Simulation summary

compound  space group  case  functional  remark  result
cubic HfMn4In  F-43m  Zr substitutional on Hf, substitution level 1/4  PBEsol+DMFT  -  largest lasting moment of a d shell in the paramagnet 2.933 μB; largest instantaneous moment of a d shell 3.286 μB
cubic Mg7TiH16  Fm-3m  neutral Ti on the Mg site (site 2 of 2), supercell of 24 atoms  PBEsol+DMFT  -  largest lasting moment of a d shell in the paramagnet 1.072 μB; largest instantaneous moment of a d shell 1.867 μB
Mg2Sc3MnS8  R-3m  -  PBEsol+DMFT  -  largest lasting moment of a d shell in the paramagnet 3.913 μB; largest instantaneous moment of a d shell 4.043 μB
hexagonal ruthenium(III) iodide (RuI3)  P63/mcm  -  PBEsol+DMFT  doubtful: the cell's symmetry or starting geometry may have kept it from a lower structure  largest lasting moment of a d shell in the paramagnet 0.362 μB
rhombohedral La2MnIr3  R-3m  neutral La on the Mn site, supercell of 24 atoms  PBEsol+DMFT  -  largest lasting moment of a d shell in the paramagnet 3.222 μB; largest instantaneous moment of a d shell 3.472 μB
tetragonal Y4HfTiIr2Si4  I-42m  -  PBEsol+DMFT  -  largest lasting moment of a d shell in the paramagnet 0.180 μB; largest instantaneous moment of a d shell 1.583 μB; mass enhancement of the quasiparticles 1.026
rhombohedral CaMgTi2O6  R3  Cu substitutional on Mg, substitution level 1/4  PBEsol+DMFT  -  largest lasting moment of a d shell in the paramagnet 0.913 μB; largest instantaneous moment of a d shell 0.969 μB
cubic ScTaRuFe  F-43m  W substitutional on Ta, substitution level 1/8  PBEsol+DMFT  -  largest lasting moment of a d shell in the paramagnet 0.297 μB; largest instantaneous moment of a d shell 1.732 μB
monoclinic Fe4Pt2Pd3  C2/m  (100) surface, t_film = 8.0 Å  PBEsol+DMFT  -  largest lasting moment of a d shell in the paramagnet 2.960 μB; largest instantaneous moment of a d shell 3.051 μB
PdCr2Te4  I41/amd  Ti substituting for Cr, 1 in 8  PBEsol+DMFT  -  largest lasting moment of a d shell in the paramagnet 3.218 μB; largest instantaneous moment of a d shell 3.460 μB
tetragonal Rh2AgGa2  P4/mbm  (100) surface, t_film = 3.5 Å  PBEsol+DMFT  -  largest lasting moment of a d shell in the paramagnet 0.064 μB; largest instantaneous moment of a d shell 1.148 μB; mass enhancement of the quasiparticles 1.095
cubic TiMnIrSn  F-43m  (110) surface, t_film = 4.4 Å  PBEsol+DMFT  -  largest lasting moment of a d shell in the paramagnet 3.360 μB; largest instantaneous moment of a d shell 3.545 μB
hexagonal TiWCo4  P-6m2  -  PBEsol+DMFT  -  largest lasting moment of a d shell in the paramagnet 0.384 μB; largest instantaneous moment of a d shell 1.613 μB
tetragonal Sr2MnAsO6  I4/m  -  PBEsol+DMFT  -  largest lasting moment of a d shell in the paramagnet 3.773 μB; largest instantaneous moment of a d shell 3.885 μB
kutnohorite CaMnC2O6  -  Ag substitutional on Ca, substitution level 1/4  PBEsol+DMFT  -  largest lasting moment of a d shell in the paramagnet 4.844 μB; largest instantaneous moment of a d shell 4.859 μB
Fe6Co2N  -  slab cut parallel to the (101) plane, ~8 Å thick, indexed on the ordered crystal's axes  PBEsol+DMFT  -  largest lasting moment of a d shell in the paramagnet 2.235 μB; largest instantaneous moment of a d shell 2.594 μB
hexagonal TaFeB4  P6/mmm  -  PBEsol+DMFT  -  largest lasting moment of a d shell in the paramagnet 0.310 μB; largest instantaneous moment of a d shell 1.664 μB; mass enhancement of the quasiparticles 1.307
tetragonal LaCoPdP2  P4/nmm  (110) surface, t_film = 4.1 Å  PBEsol+DMFT  -  largest lasting moment of a d shell in the paramagnet 0.125 μB; largest instantaneous moment of a d shell 1.443 μB; mass enhancement of the quasiparticles 1.135
trigonal Nb3V2CN4  P3m1  neutral vacant Nb site (site 3 of 3), supercell of 40 atoms  PBEsol+DMFT  -  largest lasting moment of a d shell in the paramagnet 0.171 μB; largest instantaneous moment of a d shell 1.722 μB
Rh2CoSe6  -  slab cut parallel to the (100) plane, ~9 Å thick, indexed on the ordered crystal's axes  PBEsol+DMFT  -  largest lasting moment of a d shell in the paramagnet 0.215 μB; largest instantaneous moment of a d shell 1.410 μB; mass enhancement of the quasiparticles 1.250
orthorhombic Co2NiPd  Pmm2  -  PBEsol+DMFT  -  largest lasting moment of a d shell in the paramagnet 1.262 μB; largest instantaneous moment of a d shell 1.767 μB; mass enhancement of the quasiparticles 2.965
LTO La2NiO4  -  -  PBEsol+DMFT  -  largest lasting moment of a d shell in the paramagnet 1.801 μB; largest instantaneous moment of a d shell 1.862 μB
orthorhombic CuZnCr4S8  F222  -  PBEsol+DMFT  -  largest lasting moment of a d shell in the paramagnet 2.955 μB; largest instantaneous moment of a d shell 3.213 μB
tetragonal Pt4Ni4Ga  I4/mmm  (110) surface, t_film = 11.1 Å  PBEsol+DMFT  -  largest lasting moment of a d shell in the paramagnet 0.504 μB; largest instantaneous moment of a d shell 1.053 μB; mass enhancement of the quasiparticles 1.884
rhombohedral V3CoGaSe8  R3m  neutral vacant Se site (next to 1 Ga and 3 V), supercell of 26 atoms  PBEsol+DMFT  -  largest lasting moment of a d shell in the paramagnet 1.210 μB; largest instantaneous moment of a d shell 1.978 μB
Heusler Co2MnGa  Fm-3m  Re substitutional on Ga, doped with 12.5% rhenium  PBEsol+DMFT  -  largest lasting moment of a d shell in the paramagnet 3.423 μB; largest instantaneous moment of a d shell 3.602 μB
AlB2-type titanium diboride  -  -  PBEsol+DMFT  -  largest lasting moment of a d shell in the paramagnet 0.060 μB; largest instantaneous moment of a d shell 1.551 μB; mass enhancement of the quasiparticles 1.086
Hf5TiN6  P2/m  O substituting for N (site 4 of 4), 1 in 12  PBEsol+DMFT  -  largest lasting moment of a d shell in the paramagnet 0.147 μB; largest instantaneous moment of a d shell 1.461 μB
Sc4Mn4Si3Ge  Pm  -  PBEsol+DMFT  -  largest lasting moment of a d shell in the paramagnet 3.023 μB; largest instantaneous moment of a d shell 3.312 μB
tetragonal VIr2  I41/amd  (001) surface, t_film = 5.8 Å  PBEsol+DMFT  -  largest lasting moment of a d shell in the paramagnet 0.642 μB; largest instantaneous moment of a d shell 1.980 μB; mass enhancement of the quasiparticles 1.310
cubic Sr2MoAlO6  Fm-3m  neutral Al on the Mo site, supercell of 40 atoms  PBEsol+DMFT  -  largest lasting moment of a d shell in the paramagnet 0.231 μB; largest instantaneous moment of a d shell 1.577 μB
tetragonal NbSiSb  P4/nmm  -  PBEsol+DMFT  -  largest lasting moment of a d shell in the paramagnet 0.063 μB; largest instantaneous moment of a d shell 1.715 μB; mass enhancement of the quasiparticles 1.065